Q: What does r2SCAN meta-GGA give for La2PtGe2 in P4/mbm?
A: The formation energy is -1.0 eV per atom.

Q: What does r2SCAN+rVV10 give for Zn4SnO5 in Pca21?
A: The formation energy is -1.6 eV per atom.

Q: What does r2SCAN+rVV10 give for PdAs2S4 in Pca21?
A: The formation energy is -0.3 eV per atom.

Q: What does r2SCAN+U give for distorted infinite-layer CaFeO2?
A: The formation energy is -2.4 eV per atom.

Task: estimate the r2SCAN meta-GGA result for CaMgSc2Ti5V6N15 in C2.
Answer: formation energy -1.6 eV per atom

Task: estimate the r2SCAN meta-GGA result for Co4Ge5 in C2/m.
Answer: formation energy 0.0 eV per atom

Task: estimate the r2SCAN+rVV10 result for BiSbS in P4/nmm.
Answer: formation energy -0.1 eV per atom

Q: What does r2SCAN meta-GGA give for W3O5 in P21?
A: The formation energy is -1.8 eV per atom.

Task: estimate the r2SCAN meta-GGA result for Be4BP in I41/amd.
Answer: formation energy -0.1 eV per atom

Task: estimate the r2SCAN meta-GGA result for Sr5VSb4 in P-6m2.
Answer: formation energy -0.8 eV per atom

Task: estimate the r2SCAN meta-GGA result for SrScIO6 in P312.
Answer: formation energy -2.1 eV per atom

Q: What does r2SCAN meta-GGA give for Al3NbO6 in Cmcm (nonmagnetic calculation)?
A: The formation energy is -3.1 eV per atom.

Task: estimate the r2SCAN+rVV10 result for RhSbTeO6 in P21.
Answer: formation energy -1.2 eV per atom

Task: estimate the r2SCAN+rVV10 result for BeAl2Sn2N4 in Pmc21.
Answer: formation energy -0.9 eV per atom

Task: estimate the r2SCANh result for SrGa2O3Se in P-31c.
Answer: formation energy -2.2 eV per atom

Task: estimate the r2SCAN+rVV10 result for Zn2TiTe4 in Pnnm.
Answer: formation energy -0.6 eV per atom

Q: What does optB86b-vdW give for Be2PdBr6 in C2/m?
A: The formation energy is -0.8 eV per atom.

Task: estimate the r2SCAN+rVV10 result for HgNbSe3 in Cmcm.
Answer: formation energy -0.6 eV per atom

Q: What does r2SCAN meta-GGA give for Na2Li4Ti4Te9 in P3m1?
A: The formation energy is -1.0 eV per atom.

Task: estimate the r2SCAN+U result for Ga2Mo3O12 in I-42d.
Answer: formation energy -1.9 eV per atom

Task: estimate the r2SCAN+rVV10 result for Ga2TaSe5 in P1.
Answer: formation energy -0.7 eV per atom

Task: estimate the r2SCAN meta-GGA result for CaIrO4 in C2/c.
Answer: formation energy -1.6 eV per atom

Task: estimate the r2SCAN+rVV10 result for Ba2CuZrN3 in P21/c.
Answer: formation energy -1.1 eV per atom

Q: What does r2SCAN+U give for SrCaCrTiO6 in Pc?
A: The formation energy is -3.0 eV per atom.